Computed values

[DFT (PBEsol)] alpha-cristobalite SiO2 (101) surface carrying 4.9 × 10¹⁴ single silanols/cm², band of the O-C stretch of CH3 bonded to O (mixed with the Hf-O stretch of O bonded to C and Hf; the highest in wavenumber of 3 such; one mode per cell) at the reacting site before the step O-Hf(OMe)3* → O-HfH(OMe)2* + H2C=O (earlier: Hf(OMe)4 monomer binds at O-H and loses OMe as MeOH), supercell cross-section 1.6 nm²: average length of the bonds undergoing the stretching vibration = 1.395 Å
[r²SCAN+rVV10] H-terminated Si(100)-(2×1) (one H per dimer atom), band of the C-H stretch of CH bonded to two C (4 modes per cell) at the reacting site after the step Si-H* + CoCp2 → Si-C5H5* + CoH(C5H5), supercell cross-section 1.2 nm² (remark: the product may have lower forms): average length of the bonds undergoing the stretching vibration = 1.083 Å, interatomic force constant along the bond axis, from the Cartesian Hessian = 33.1 eV/Å²
[rev-vdW-DF2] bare anatase TiO2(101), band of the Mo-O stretch of O bonded to Mo (one mode per cell) at the reacting site before the step MoO2Cl* → MoO2* + Cl* (earlier: MoO2Cl2 dissociates at its bond to Cl), supercell cross-section 1.2 nm²: average length of the bonds undergoing the stretching vibration = 1.680 Å
[rev-vdW-DF2] (-111) facet of monoclinic HfO2 hydroxylated to 2.3 terminal and 2.3 bridging OH sites per nm², band of the C-H stretch of CH bonded to two C and Ru (5 modes per cell) at the reacting site after the step O-H* + RuCp2 → O-Ru(C5H5)* + CpH, supercell cross-section 1.3 nm² (remark: the product may have lower forms): average length of the bonds undergoing the stretching vibration = 1.090 Å